Within r2SCAN shifted to the HSE06 gap, Zn2SnSiN4 (space group No. 31) is found to have a n (E ∥ a, λ = 589 nm) of 2.36, a refractive index along the b axis at 589 nm of 2.32 and a n (E ∥ c, λ = 589 nm) of 2.37.

Within r2SCAN+U shifted to the HSE06 gap, Mg14ZnMnO16 (space group No. 47) is found to have a n (E ∥ a, λ = 589 nm) of 1.76, a refractive index along the b axis at 589 nm of 1.76 and a n (E ∥ c, λ = 589 nm) of 1.75.

RbZn2(BO3)Cl2 (space group R32) was studied in r2SCAN shifted to the HSE06 gap, where its no(589 nm) equals 1.56 and its n (E ∥ c, λ = 589 nm) equals 1.57.

Within r2SCAN shifted to the HSE06 gap, Sr5O4 (space group No. 87) is found to have a no(589 nm) of 2.07 and a n (E ∥ c, λ = 589 nm) of 3.96.

Cs3KIn2Br6 (space group No. 12) was studied in r2SCAN+rVV10 shifted to the HSE06 gap, where its principal refractive index at 589 nm (axis inclined 15° to c) equals 1.91, its n(589 nm) at 11° from the a axis equals 1.93 and its refractive index along the b axis at 589 nm equals 1.96.

Within r2SCAN+rVV10 shifted to the HSE06 gap, Rb3Sc2CrTe6 (space group No. 12) is found to have a refractive index n for 589 nm light polarised normal to (001) of 2.91, a refractive index along the b axis at 589 nm of 3.50 and a n (E ∥ a, λ = 589 nm) of 3.51.

Within r2SCAN shifted to the HSE06 gap, K2Li(SCN)3 (space group Pna21) is found to have a n (E ∥ a, λ = 589 nm) of 1.82, a refractive index along the b axis at 589 nm of 1.77 and a n (E ∥ c, λ = 589 nm) of 1.79.

BaPt2P3 (space group No. 14) was studied in r2SCAN shifted to the HSE06 gap, where its n(589 nm) at 4° from the a axis equals 3.37, its index of refraction at 589 nm almost perpendicular to the ab-plane equals 3.58 and its refractive index along the b axis at 589 nm equals 3.60.